Calculated properties

| Compound | Space group | System | Functional | Remark | Result |
|---|---|---|---|---|---|
| hcp tantalum | - | - | DFT-r2SCAN | - | DOS within ~0.2 eV of EF 1.228 states/eV per atom; ⟨vF⟩ 4.881 10⁵ m/s; structural energy difference ΔE relative to the bcc phase 296.9 meV/atom |
| RuCo3Si4 | R3 | - | DFT-PBEsol | - | DOS within ~0.2 eV of EF 0.604 states/eV per atom; spin polarisation of the electronic states near the Fermi level -36.63 %; highest spin moment of any atom 0.249 Bohr magnetons |
| TaNbC2 | R-3m | ε_biax = +3.6% in the (0001) plane, all other strains zero | DFT-PBE | - | DOS within ~0.2 eV of EF 0.379 states/eV per atom; ⟨vF⟩ 6.770 10⁵ m/s; E_strain 61.44 meV/atom; average in-plane stress (tensile positive) 22.58 GPa |
| SiGe | P63/mmc | - | r²SCAN+rVV10 | - | DOS within ~0.2 eV of EF 0.337 states/eV per atom; ⟨vF⟩ 11.81 10⁵ m/s; relative energy vs. the Imm2 polymorph 430.2 meV/atom |
| B2 LiHg | - | [110] axis strained uniaxially by -0.75% | DFT-PBEsol | - | DOS within ~0.2 eV of EF 0.297 states/eV per atom; ⟨vF⟩ 12.18 10⁵ m/s; E_strain 0.125 meV/atom; tension-positive uniaxial stress -0.192 GPa |
| TiNbRu4IrAl3 | Amm2 | - | LDA (VWN) | - | DOS within ~0.2 eV of EF 0.393 states/eV per atom |
| NiPb3P4 | I-42m | ε_biax = +2% in the (100) plane, all other strains zero | DFT (LDA) | - | DOS within ~0.2 eV of EF 0.213 states/eV per atom; E_strain 8.249 meV/atom; average in-plane stress (tensile positive) 2.680 GPa |
| rock-salt YAs | Fm-3m | at 1.5 GPa | DFT-r2SCAN | - | DOS within ~0.2 eV of EF 0.081 states/eV per atom |
| Mn2PtNi5 | Cmmm | +2% uniaxial strain along [100], other dimensions held | DFT-PBEsol | - | DOS within ~0.2 eV of EF 1.045 states/eV per atom; spin polarisation of the electronic states near the Fermi level 8.17 %; highest spin moment of any atom 3.220 Bohr magnetons; E_strain 3.830 meV/atom; tension-positive uniaxial stress 5.580 GPa |
| CoFePtNi | Pmmm | - | DFT-PBE | doubtful | DOS within ~0.2 eV of EF 0.730 states/eV per atom |
| Ni3N | P6322 | - | DFT-PBEsol | - | DOS within ~0.2 eV of EF 0.567 states/eV per atom |
| Ti3Co3Ge2Si | P-62m | ε_biax = +1% in the (0001) plane, all other strains zero | DFT-PBEsol | doubtful: the average over energy may be far from the value at the Fermi level itself, and can even change the other way | DOS within ~0.2 eV of EF 0.884 states/eV per atom |
| SnSb (tin antimonide) | F-43m | - | SCAN | - | DOS within ~0.2 eV of EF 1.010 states/eV per atom; ⟨vF⟩ 4.780 10⁵ m/s |
| La2Co2I | P-6m2 | - | revPBE | - | DOS within ~0.2 eV of EF 0.763 states/eV per atom |
| A15 V3Pb | - | [111] axis strained uniaxially by +1.6% | SCAN | - | DOS within ~0.2 eV of EF 1.146 states/eV per atom |
| SnIn2SiO6 | I4/m | - | DFT-PBE | - | DOS within ~0.2 eV of EF 0.290 states/eV per atom |
| β-MgPd3 | - | - | DFT-PBE | - | DOS within ~0.2 eV of EF 0.949 states/eV per atom; ⟨vF⟩ 3.117 10⁵ m/s |
| NiAl2 | Immm | -1.6% biaxial strain in the (001) plane | DFT-r2SCAN | - | DOS within ~0.2 eV of EF 0.271 states/eV per atom; ⟨vF⟩ 7.183 10⁵ m/s; E_strain 2.811 meV/atom; average in-plane stress (tensile positive) -1.812 GPa |
| A15 Mo3Ir | - | under biaxial strain of +0.75% in the (110) plane | DFT (LDA) | - | DOS within ~0.2 eV of EF 1.232 states/eV per atom |
| Cd3GaN | Pm-3m | - | DFT-PBEsol | - | DOS within ~0.2 eV of EF 0.577 states/eV per atom; GH 14.30 GPa; E_Hill 40.32 GPa; second-order elastic constant C11 94.03 GPa; second-order elastic constant C12 64.49 GPa; second-order elastic constant C44 14.00 GPa |
| CuSnO2 | P4mm | - | PBE+D3(BJ) | - | DOS within ~0.2 eV of EF 0.440 states/eV per atom; ⟨vF⟩ 3.328 10⁵ m/s |
| MnRuGa2 | P4/mmm | - | DFT-PBEsol | - | DOS within ~0.2 eV of EF 0.565 states/eV per atom; ⟨vF⟩ 3.789 10⁵ m/s; spin polarisation of the electronic states near the Fermi level -36.34 %; highest spin moment of any atom 2.496 Bohr magnetons |
| In2NSb | R3m | - | DFT (LDA) | - | DOS within ~0.2 eV of EF 0.326 states/eV per atom |
| Cd2Bi | P63/mmc | - | DFT-PBE | doubtful | DOS within ~0.2 eV of EF 0.504 states/eV per atom |
| MnP-type platinum monogermanide | - | ε_biax = +2.25% in the (001) plane, all other strains zero | DFT-PBE | - | DOS within ~0.2 eV of EF 0.256 states/eV per atom |
| Cu2NiSn | F-43m | under an applied pressure of 10 GPa | DFT-PBE | - | DOS within ~0.2 eV of EF 0.363 states/eV per atom; ⟨vF⟩ 8.829 10⁵ m/s |
| Sr2TaSnO6 | P4/mmm | - | LAK | - | DOS within ~0.2 eV of EF 0.218 states/eV per atom |
| NiW | P4/mmm | - | DFT-r2SCAN | - | DOS within ~0.2 eV of EF 0.852 states/eV per atom; ⟨vF⟩ 4.377 10⁵ m/s |
| MoHf3N4 | R-3m | under an applied pressure of 1.5 GPa | DFT-r2SCAN | - | DOS within ~0.2 eV of EF 0.399 states/eV per atom |
| MoBiF | P-6m2 | on the lattice of MoSbF | rev-vdW-DF2 | - | DOS within ~0.2 eV of EF 0.782 states/eV per atom; spin polarisation of the electronic states near the Fermi level 43.23 %; highest spin moment of any atom 1.769 Bohr magnetons |
| Fe3Co2Pt | P-3m1 | on the lattice of Fe3Co2Ni | DFT (LDA) | - | DOS within ~0.2 eV of EF 1.343 states/eV per atom; spin polarisation of the electronic states near the Fermi level 40.41 %; highest spin moment of any atom 1.905 Bohr magnetons |
| Ti3Mn3InSb | Amm2 | - | AM05 | doubtful | DOS within ~0.2 eV of EF 0.892 states/eV per atom; spin polarisation of the electronic states near the Fermi level -12.70 %; highest spin moment of any atom 2.304 Bohr magnetons |